[HSE06-D3(BJ)//r2SCAN+rVV10] OH-terminated amorphous InGaZnO4 (6.9 OH/nm²), reaction O-SnMe3* + H2O → O-SnMe2(OH)* + CH4 (co-reactant's ligand exchange; following O-H* + SnMe4 → O-SnMe3* + CH4; the grafted Sn is bonded to one O of the surface), surface cell area 1.16 nm² (remark: not checked against measurements; one patch of a glass that a learned potential made): adsorption energy before reaction, E(adsorbed) − E(separated) = -0.69 eV, energy change on going from the separated reactants to the separated products = -0.80 eV, pre-desorption reaction energy, from separated reactants to adsorbed products = -0.92 eV, energy needed to release the adsorbed product into the gas phase = 0.12 eV
[PBE0-D3(BJ) on r2SCAN+rVV10 geometries] glassy CaMgSi2O6, reaction Si-O + H2O → Si-OH + H-O of one molecule with one Si-O bond, breaking one 1.91 Å bond picked to give a low-energy product, where the target Si has 5 bonds to O and the outgoing O has 2 to Si and 1 to Mg, the breaking one meeting the others at 93° and 138° (remark: a learned potential made the glass): computed band gap at Γ of the host cell before the molecule is added = 6.59 eV, computed Eg(Γ) of the cell in the reactant complex = 6.66 eV, computed cell bandgap at the Γ point after the reaction = 6.25 eV